First-principles data

Task: estimate the SG4 result for monoclinic In$_{5}$AlAs$_{3}$PSb$_{2}$ (Pm, no. 6).
Answer: ΔH$_{mix}$ relative to In$_{5}$AlP$_{4}$Sb$_{2}$ (Pm) and In$_{5}$AlAs$_{4}$Sb$_{2}$ (Pm) 0.956 meV atom⁻¹

Q: What does MS-PBEl give for orthorhombic Nb$_{2}$RhAu$_{2}$ (Immm, no. 71) (remark: doubtful: it includes the strain energy of another functional's geometry)?
A: The heat of formation is -0.32 eV per atom.

Task: estimate the BEEF-vdW result for tetragonal Pd$_{4}$NiAl$_{5}$(1 1 0) surface (P4/mmm, no. 123) (film thickness 8.5 Å).
Answer: E$_{vac}$ − E$_{F}$ 4.95 eV

Q: What does r2SCAN meta-GGA give for rhombohedral Ca$_{4}$Pt$_{4}$Si$_{3}$Ge (R3, no. 146)?
A: The volume is 21.6 Å³/atom.

Task: estimate the DFT (PBEsol) result for manganese on the iridium site (next to 12 Ir) in cubic RuIr$_{7}$ (Fm-3m, no. 225) (1 out of 28).
Answer: D(E) averaged from about 0.4 eV below to about 0.4 eV above E$_{F}$ 0.958 states/eV per atom, DOS spin polarization near E$_{F}$ 0.30 % and largest local spin magnetic moment μ$_{spin}$ 2.227 Bohr magnetons

Q: What does r2SCAN meta-GGA give for monoclinic Cu$_{2}$HfS$_{3}$(0 1 0) surface (P2$_{1}$/m, no. 11) (film thickness 5.5 Å)?
A: The surface formation energy is 0.74 J/m^2.

Task: estimate the MS-B86bl result for a neutral selenium antisite on the tin site in a sheet of PdSnSe$_{4}$ (supercell of 36 atoms).
Answer: ionization potential (IP) 5.67 eV

Q: What does vdW-DF3-opt1 give for monoclinic zirconia(0 1 0) surface (C2/m, no. 12) (film thickness 16.3 Å)?
A: The ionization potential (IP) is 6.66 eV.

Q: What does r2SCAN meta-GGA give for Mg substituting for Na (site 3 of 3) in Na3InCl6 (R3) (1 in 9)?
A: The energy of substitution is 0.67 eV.

Q: What does r2SCAN-L give for monoclinic MgCdZn$_{3}$Te$_{5}$ (Cm, no. 8)?
A: The calculated VBM–CBM gap is 1.60 eV.

Task: estimate the r2SCAN meta-GGA result for a neutral O interstitial in W3MoSi8 (Cmmm) (24-atom cell).
Answer: D(E) averaged from about 0.4 eV below to about 0.4 eV above E$_{F}$ 0.141 states/eV per atom

Q: What does r2SCAN meta-GGA give for hexagonal TaRuGe (P-6m2, no. 187)?
A: The calculated VBM–CBM gap is 0.00 eV.

Q: What does GAM give for hexagonal nickel nitride(11-20) surface (P6$_{3}$22, no. 182) (film thickness 9.1 Å)?
A: The D(E) averaged from about 0.2 eV below to about 0.2 eV above E$_{F}$ is 0.717 states/eV per atom.

Q: What does r2SCAN meta-GGA give for tetragonal BaScSi(1 0 0) surface (P4/nmm, no. 129) (film thickness 9.5 Å)?
A: The E$_{vac}$ − E$_{F}$ is 2.83 eV.

Q: What does r2SCAN meta-GGA give for rhombohedral Hf$_{4}$C$_{3}$(10-11) surface (R-3m, no. 166) (film thickness 14.1 Å)?
A: The D(E) averaged from about 0.2 eV below to about 0.2 eV above E$_{F}$ is 0.556 states/eV per atom.

Q: What does r2SCAN+rVV10 give for an isolated sheet of trigonal Ge$_{2}$Bi$_{2}$Se$_{5}$ (P-3m1, no. 164) (1-layer slab)?
A: The calculated VBM–CBM gap is 0.85 eV.

Task: estimate the HISS result for the (010) surface of In4GaPSb4 (Cm) (6.7 Å film) (remark: doubtful: it includes the strain energy of another functional's geometry).
Answer: surface formation energy 0.56 J/m^2

Q: What does r2SCAN meta-GGA give for the (110) surface of Nb3Ir4Zn (P4/mmm) (8.1 Å film)?
A: The E$_{vac}$ − E$_{F}$ is 4.60 eV.

Q: What does DFT (PBEsol) give for tetragonal cadmium cyanamide(1 1 0) surface (I-42d, no. 122) (film thickness 13.8 Å)?
A: The surface formation energy is 0.31 J/m^2.

Q: What does PBEsol+U give for rhodium on the titanium site in anatase titanium dioxide (1 out of 10)?
A: The calculated widest band gap in the vicinity of the Fermi level is 1.599 eV and the calculated gap between the highest occupied and lowest unoccupied levels is 0.000 eV.
In experiments on undoped TiO2 (anatase, I41/amd), the band gap is 3.2 eV (bulk value).

Task: estimate the PET-OMAD-S (machine-learned potential) result for trigonal CdZn$_{2}$S$_{3}$(10-10) surface (P31m, no. 157) (film thickness 11.7 Å).
Answer: surface formation energy 0.40 J/m^2

Q: What does PET-OMat-S+D3(BJ) (machine-learned potential) give for a neutral mercury vacancy in tetragonal CdHgZn$_{2}$S$_{4}$ (I-4, no. 82) (32-atom supercell, referenced to the pure elements)?
A: The defect formation energy is 2.85 eV.

Q: What does r2SCAN meta-GGA give for tetragonal Ag$_{12}$Zn$_{3}$Al (P4/mmm, no. 123)?
A: The lattice parameter a is 4.072 Å and the c-axis length is 15.94 Å.

Task: estimate the r2SCAN+D3(BJ)-ATM result for palladium on the niobium site in anti-NiAs-type niobium nitride (1 out of 18).
Answer: energy of substitution 4.14 eV

Q: What does r2SCAN meta-GGA give for orthorhombic MgCd$_{2}$Hg$_{2}$Te$_{5}$(0 1 0) surface (Imm2, no. 44) (film thickness 9.2 Å)?
A: The CBM depth below vacuum is 3.99 eV.

Task: estimate the PET-MAD-S 1.6+D3(BJ) (machine-learned potential) result for an isolated sheet of monoclinic Ga$_{2}$Se$_{5}$ (C2/m, no. 12) (1-layer slab).
Answer: heat of formation -0.40 eV per atom

Q: What does r2SCAN+rVV10 give for tin on the tellurium site in NiAs-type magnesium telluride (1 out of 36)?
A: The total spin magnetic moment of the cell is 2 Bohr magnetons and the largest local spin magnetic moment μ$_{spin}$ is 0.627 Bohr magnetons.

Q: What does DFT (PBEsol) give for indium on the palladium site in trigonal PdAu$_{3}$Ag$_{5}$Sn$_{3}$ (P3m1, no. 156) (1 out of 4) (remark: doubtful)?
A: The energy of substitution is 0.13 eV.

Task: estimate the HSE06 hybrid DFT result for hexagonal Hf$_{3}$Zr$_{3}$AuSb$_{2}$ (P-62m, no. 189).
Answer: calculated VBM–CBM gap 0.00 eV

Task: estimate the HSE06 hybrid DFT result for antimony on the selenium site in a sheet of HgTeSe$_{2}$ (1 out of 24).
Answer: energy of substitution 0.95 eV

Q: What does r2SCAN meta-GGA give for a (001)-oriented slab of Co$_{3}$PtNi$_{2}$ (ca. 10 Å thick)?
A: The net spin moment is 1.27 μB per atom.

Q: What does r2SCAN+rVV10 give for a neutral niobium vacancy in tetragonal NbWCr$_{2}$ (P4/mmm, no. 123) (32-atom supercell, referenced to the pure elements) (remark: doubtful: it includes the strain energy of another functional's geometry)?
A: The defect formation energy is 5.12 eV.